Simulation summary

Crystal & Symmetry & Method & Bulk modulus [GPa] \\
\hline
MoSiC2 & R3m & PET-OMAD-S (machine-learned potential) & 215 \\
Ga2AlN3 & I-4m2 & DFT-PBEsol & 194 \\
B2 ScRu & Pm-3m & AM05 & 155 \\
AlB2-type NbB2 & - & DFT-PBEsol & 303 \\